DFT results

Q: What does rev-vdW-DF2 give for Y3Ag2Ga intermetallic (space group P4/mmm, #123)?
A: The calculated band gap Eg is 0.00 eV.

Task: estimate the HSE06+D3 result for a sheet of SbSeCl (space group P63mc) (2 layers).
Answer: calculated band gap Eg 1.14 eV

Task: estimate the HSEsol result for the (110) surface of NpTe (space group Pm-3m) (7.8 Å film).
Answer: calculated band gap Eg 0.00 eV

Q: What does HSE03 give for the (0 0 1) facet of AlNbO4 (aluminum niobium oxide) (space group P2/c, #13) (4.9 Å film)?
A: The calculated band gap Eg is 3.91 eV.

Task: estimate the HSE06 result for the (110) surface of Gd3CuO6 (space group P-1) (11.8 Å film) (remark: doubtful: the cells may differ in a second way, such as a distortion that only some of them made, so their differences needn't come from the stated change).
Answer: calculated band gap Eg 2.00 eV

Task: estimate the DD-r2SCANH result for Cu2AgTaSSe3 (space group Cm, #8).
Answer: calculated band gap Eg 2.75 eV

Task: estimate the HSE06@PBE result for YAuO2 (yttrium gold oxide) (space group P6_3/mmc, #194).
Answer: calculated band gap Eg 3.47 eV

Q: What does r2SCAN+rVV10+SOC give for the (1 0 0) facet of HfRuPtSi2 (hafnium ruthenium platinum silicide) (space group I-4m2, #119) (7.9 Å film)?
A: The calculated band gap Eg is 0.00 eV.

Task: estimate the HSE06 result for GaAl7Sb7As (space group Pmm2).
Answer: calculated band gap Eg 1.08 eV

Task: estimate the HISS result for TaW2Mo5 intermetallic (space group P4_2/mmc, #131).
Answer: calculated band gap Eg 0.00 eV

Task: estimate the HSE06 result for Cu2HgSnSe3S (space group Cm, #8).
Answer: calculated band gap Eg 0.52 eV

Q: What does LDA give for the (0 1 0) ordered Mg0.5Cd0.5S surface (space group Cm, #8) (4.1 Å film)?
A: The calculated band gap Eg is 2.92 eV.

Task: estimate the WC result for the (1 1 0) facet of SrCaSn intermetallic (space group F-43m, #216) (10.9 Å film).
Answer: calculated band gap Eg 0.45 eV

Q: What does sX-LDA give for a (100)-oriented film of TlHF2 (about 9 Å thick (on the ordered crystal's own axes), with Br for the outermost F)?
A: The calculated band gap Eg is 2.83 eV.

Q: What does HSE12s give for ordered Sn0.5Ge0.5Te (space group R3m, #160)?
A: The calculated band gap Eg is 0.20 eV.

Task: estimate the HSE12s result for a (110)-oriented film of Ti2TaBi intermetallic (about 12 Å thick).
Answer: calculated band gap Eg 0.00 eV

Q: What does HSE06 give for the (100) surface of Ca4GeS5 (space group I4) (17.7 Å film)?
A: The calculated band gap Eg is 3.00 eV.

Q: What does PBEsol give for a (001)-oriented film of TaRh intermetallic (about 11 Å thick ({0001} on the underlying hexagonal axes))?
A: The calculated band gap Eg is 0.00 eV.

Q: What does r2SCAN give for the (1 1 0) Al2GeS surface (space group I-42d, #122) (9.9 Å film)?
A: The calculated band gap Eg is 0.70 eV.

Q: What does r2SCAN give for Ba8GaFe3Se4 (barium gallium iron selenide) (space group Cm, #8)?
A: The calculated band gap Eg is 0.00 eV.

Task: estimate the PBEsol result for a (100) film of Sc2Ni6Si (about 8 Å thick (on the ordered crystal's own axes), with Co for the outermost Ni).
Answer: calculated band gap Eg 0.00 eV

Q: What does HSE06 give for the (0 0 1) AuCuSeS3 surface (space group P2_1/m, #11) (7.6 Å film)?
A: The calculated band gap Eg is 1.45 eV.

Task: estimate the optB88-vdW result for the (010) surface of CdZnSeTe (space group Cc) (8.6 Å film).
Answer: calculated band gap Eg 1.68 eV

Q: What does HSE06+D3 give for NbCl3Br (space group C2/m, #12)?
A: The calculated band gap Eg is 2.08 eV.